Calculated properties

amorphous Si6Ge5Se58Te31 by r2SCAN with HSE06's shift (remark: a learned potential made the glass) => n(1550 nm) 3.224
amorphous Ge36Te35Se29 by r2SCAN with HSE06's shift (remark: a learned potential made the glass) => n(1550 nm) 3.506
glassy As0.13Sb0.17Te0.7 by r2SCAN with HSE06's shift (remark: a learned potential made the glass) => n(1550 nm) 4.948
glassy As0.26Te0.4Se0.34 by r2SCAN with HSE06's shift (remark: a learned potential made the glass) => n(1550 nm) 3.757
glassy Ge0.31Te0.28Se0.22S0.19 by r2SCAN with HSE06's shift (remark: a learned potential made the glass) => n(1550 nm) 3.027
amorphous As20Te42S20Se18 by r2SCAN with HSE06's shift (remark: a learned potential made the glass) => n(1550 nm) 3.548
glassy Ge0.05As0.24Se0.66S0.05 by r2SCAN with HSE06's shift (remark: a learned potential made the glass) => n(1550 nm) 2.682
glassy Ge0.05As0.06Se0.89 by r2SCAN with HSE06's shift (remark: a learned potential made the glass) => n(1550 nm) 2.580
amorphous As23Sb19Ge17Te41 by r2SCAN with HSE06's shift (remark: a learned potential made the glass) => n(1550 nm) 4.894
amorphous As36S50Se14 by r2SCAN with HSE06's shift (remark: a learned potential made the glass) => n(1550 nm) 2.513
glassy Ge0.44As0.21Te0.35 by r2SCAN with HSE06's shift (remark: a learned potential made the glass) => n(1550 nm) 4.755
glassy Ge0.35As0.05Se0.6 by r2SCAN with HSE06's shift (remark: a learned potential made the glass) => n(1550 nm) 2.700